When interstitial nitrogen (N_i) in zincblende SiC (neutral charge state, 1 unpaired electron, defect concentration 1 × 10²⁰ cm⁻³) is calculated with r2SCAN + T-matrix and Boltzmann transport (remark: this method missed its lab check; leaves out scattering by the defect's spin or reorientation), the average phonon-defect scattering rate at 2 THz is 0.32 ns⁻¹, the average phonon-defect scattering rate at 3 THz is 2.2 ns⁻¹, the average phonon-defect scattering rate at 4 THz is 14 ns⁻¹, the average phonon-defect scattering rate at 6 THz is 130 ns⁻¹, the average phonon-defect scattering rate at 8 THz is 120 ns⁻¹ and the average phonon-defect scattering rate at 12 THz is 75 ns⁻¹.